Computed values

Formula & Case & Functional & Remark & Result \\
\hline
methylated amorphous SiO2 (a model of SiOCH), with 2.8 Si-CH3 and 1.4 OH per nm² & dicarbonyl(methylcyclopentadienyl)(nitrosyl)molybdenum adsorbed, 1.45 nm² cell, gas at 10 Pa & transition-state theory on ωB97M-V//r2SCAN+rVV10 & not checked against measurements; one patch of a glass that a learned potential made; the slab may have a lower form & log₁₀ of the equilibrium fractional surface coverage of the undissociated molecule at 250 °C, reactions excluded -6.5 \\
a-Si$_3$N$_4$ with 4.3 NH$_2$/nm² and 4.3 NH/nm² & Mo(CO)6 adsorbed on a full inhibitor layer of acetylacetone (enol) (bound by Hacac + NH2* → C5H7O2* + NH3; 3.4 per nm²), 1.16 nm² cell, gas at 10 Pa & transition-state theory on rev-vdW-DF2//r2SCAN+rVV10 & not checked against measurements; one patch of a glass that a learned potential made; the slab has a lower form; with estimated vibrations & log₁₀ of the equilibrium fractional surface coverage of the undissociated molecule at 250 °C, reactions excluded -9.3 \\
bare W(110) & WCl5 adsorbed on a full inhibitor layer of acetylacetone (enol) (bound by Hacac → C5H7O2* + ½ H2; 2.7 per nm²), 1.48 nm² cell, gas at 10 Pa & transition-state theory on optB88-vdW//r2SCAN+rVV10 & not checked against measurements; the adsorbed precursor is ionized, so this holds only at about one per cell; with estimated vibrations & log₁₀ of the equilibrium fractional surface coverage of the undissociated molecule at 400 °C, reactions excluded -5.9 \\
clean Ru(0001) surface & RuO4 adsorbed on a full inhibitor layer of aniline (bound by aniline → C6H6N* + ½ H2; 1.9 per nm²), 1.57 nm² cell, gas at 10 Pa & transition-state theory on optB88-vdW//r2SCAN+rVV10 & not checked against measurements; with estimated vibrations & log₁₀ of the equilibrium fractional surface coverage of the undissociated molecule at 250 °C, reactions excluded 0.0 \\